formula & system & functional & remark & shortest Ru–Ru bond [Å] & largest bond length d(Ru–Ru) [Å] & Ru–I bond length to the adsorbate [Å] \\
\hline
bare Ru(0001) & surface Ru atom (bonded to 9 Ru, and to I of the adsorbate; level with the adsorbate-free surface's top heavy atom; one of 3 alike) beside reacted EtI (split into C2H5 (on Ru) and I (on Ru)), coverage 0.99 per nm² & r²SCAN+rVV10 & other products may be lower & 2.58 & 2.74 & 2.71 \\